DFT results

r²SCAN on HSE06 geometries predicts that a C(O)-N(O) pair in sapphire (Al₂O₃) (charge 0, spin 1/2, about C1 symmetry, nucleus: Al with 5 O at 1.85 to 2.06 Å, 2.38 Å from the atom with the most spin) (remark: the isotropic part lacks core polarization) has an isotropic ²⁷Al hyperfine coupling a of 38.9 MHz and an axial ²⁷Al hyperfine coupling b (A∥ = a + 2b) of 7.23 MHz.
collision-limit rate theory on ωB97M-V//ωB97X-D3(BJ) predicts that the Ni(tmeda)Cl₂ + AlH₃ → NiH(tmeda)Cl + AlH₂Cl ligand-transfer reaction in the gas phase (tmeda: tetramethylethylenediamine) (remark: not checked against measurements; no saddle was found, and the real rate may be far lower; a ground state's spin is unsure; the pair may be trapped as a complex) has a log10 of an upper bound on the rate constant in cm³ molecule⁻¹ s⁻¹ (100 °C, high-pressure limit) of -9.5, a log10 of an upper bound on the rate constant in cm³ molecule⁻¹ s⁻¹ (200 °C, high-pressure limit) of -9.4, a log10 of an upper bound on the rate constant in cm³ molecule⁻¹ s⁻¹ (300 °C, high-pressure limit) of -9.4 and a log10 of an upper bound on the rate constant in cm³ molecule⁻¹ s⁻¹ (400 °C, high-pressure limit) of -9.3.
r²SCAN on r²SCAN+rVV10 geometries predicts that the reaction Y-O + HF → Y-F + H-O of one molecule with one Y-O bond in glassy Y₂Si₂O₇ (3 typical bonds, averaged) (remark: the same calculation in r2SCAN+rVV10 missed its lab check on reaction energies; a learned potential made the glass; the search is unsure in glasses with a metal; many such bonds gave no path; at some sites the attacked bond doesn't fully break) has a reaction energy (from the free gas and the empty glass, negative if favourable) of -0.45 eV.
ωB97M-V/C-PCM//B3LYP-D4 gives Ge–N bond scission in Ge(OH)₃-NH₂ (oxidized Ge nitride surface cluster) by aqueous HF in the presence of H₃O⁺ (3 additional explicit water molecules, 1 M preassociated etchant, associative pathway) (remark: this method missed its lab check) a Gibbs energy barrier at 25 °C (largest rise from the reactants or any minimum reached first) of 57.6 kJ/mol and a log10 of the Eyring rate per bond in s⁻¹ (25 °C, 1 mol/L of preassociated etchant) of 2.7.
r2SCAN meta-GGA predicts that an In atom (bonded to 6 O at 2.08 to 2.33 Å) in amorphous In-Zn oxide (In:Zn = 1:3) (defect-free, quenched sample 3) (remark: such values missed their lab check, which had only other elements; a learned potential made the glass) has a quadrupole coupling C_Q of ¹¹⁵In of 179 MHz and a field-gradient asymmetry η of 0.72.
RPBE//rev-vdW-DF2 predicts that CH₃N on the mixed aluminum/iridium-terminated IrAl (110) surface (remark: the same calculation in rev-vdW-DF2 missed its lab check) has a formation energy (against CH4(g), NH3(g) and H2(g)) of 1.54 eV.
r2SCAN meta-GGA gives Ta impurity at the bcc Mo Σ5 (210)[001] symmetric tilt GB (solute coverage 1.13 atoms/nm²) (remark: this method missed its lab check) a segregation energy from its most stable site in bulk Mo (negative if bound) (most stable site) of -0.13 eV.
HISS predicts that Sn_Ga + F near the interface of amorphous Al₂O₃ on amorphous InGaZnO₄ (2.5 Å into the a-InGaZnO₄ from interface 1) (remark: one site in one model; includes a wider rearrangement of the stack; not checked against measurements) has a binding energy (positive if bound) relative to a free F atom (Fermi level at the VBM of amorphous InGaZnO4) of 1.16 eV, a binding energy (positive if bound) relative to a free F atom (Fermi level at mid-gap of amorphous InGaZnO4) of 2.94 eV and a binding energy (positive if bound) relative to a free F atom (Fermi level at the CBM of amorphous InGaZnO4) of 4.71 eV.
optB88-vdW//r²SCAN+rVV10 gives the reaction [C5H7O2]* + Ru(EtCp)2 → EtCp* + [C5H7O2]Ru(EtCp)* (Ru(EtCp)2 = bis(ethylcyclopentadienyl)ruthenium) at a full inhibitor layer of acetylacetone (enol) (bound by Hacac → C5H7O2* + ½ H2; 3.4 per nm²), less one molecule per cell, on pristine (100) surface of TiN (1.78 nm² periodic slab model) (remark: not checked against measurements; a structure isn't fully relaxed; from a constrained structure, not a true saddle; its electronic state is in doubt) an activation barrier (from the adsorbed state) of 4.74 eV.
ωB97X-D3(BJ) predicts that gaseous TeCl(OiPr) (name: chloro(isopropoxo)tellurium) has a Hirshfeld charge on the Te atom of 0.29 e, a Hirshfeld charge on the Cl atom of -0.17 e and a Hirshfeld charge on the isopropoxo ligand of -0.12 e.
r²SCAN+rVV10//rev-vdW-DF2 predicts that the reaction IrH(PF3)4(g) + SiH4(g) → IrSi(s) + 4 PF3(g) + 5/2 H2(g) (remark: this method missed its lab check, putting depositions too far uphill) has an electronic reaction energy of 1.42 eV, a reaction free energy with each gas at 1 bar (200 °C) of -2.00 eV, a reaction free energy with each gas at 1 bar (300 °C) of -2.64 eV and a reaction free energy with each gas at 1 bar (400 °C) of -3.27 eV.
harmonic transition-state theory on r²SCAN+rVV10//rev-vdW-DF2 gives hydrogen abstraction from CH₃OH* by acac*, yielding CH₃O* and Hacac*, on Ru(101̄5) (Hacac: acetylacetone (enol), acac: acetylacetonate) (remark: the same calculation in rev-vdW-DF2 missed its lab check on barriers) a log10 of the backward rate constant in s⁻¹ (300 °C, per site at unit coverages) of 8.2.
rev-vdW-DF2 predicts that CH₃C(CH₂)N on the mixed cobalt/silicon-terminated CoSi (100) surface (remark: this method missed its lab check) has a formation energy (against CH4(g), NH3(g) and H2(g)) of 2.55 eV.
r2SCAN meta-GGA gives slip by 1/2[11̄0] on the (110) plane in Pd in #225 (remark: not checked against measurements) a unstable stacking fault energy (relaxed only along the normal) of 601 mJ/m², a fraction of the slip at the energy's maximum (relaxed only along the normal) of 0.5 and a greatest restoring stress (relaxed only along the normal) of 7.66 GPa.
transition-state theory on r²SCAN+rVV10 predicts that the reaction SiCl4(g) → SiCl3* + Cl* (dissociative adsorption) at two neighbouring atoms of a step's edge (bare Si and bare Si) on otherwise H-covered Si(001)-2×1 with unrebonded SB steps (4.73 nm² cell) (remark: this method missed its lab check on barriers; a spin crossing wasn't calculated) has a log10 of the rate constant of crossing the barrier in s⁻¹ (from the adsorbed state, 800 °C) of 7.9 and a log10 of the rate constant of crossing the barrier in s⁻¹ (from the adsorbed state, 1000 °C) of 8.6.
LAK on r²SCAN geometries predicts that Si:B (Fd-3m, [B] = 9.2×10²⁰ cm⁻³, 1.85% of Si sites) (periodically repeated neutral dopants, lattice constants fixed at the undoped r2SCAN values, no SOC) (remark: the same calculation in HSE06 missed its lab check) has a calculated change in the band gap (undoped host with as many holes in jellium) of 0.019 eV, an optical effective mass (undoped host with as many holes in jellium) of 0.389 m_e and a unscreened plasma energy (undoped host with as many holes in jellium) of 1.80 eV.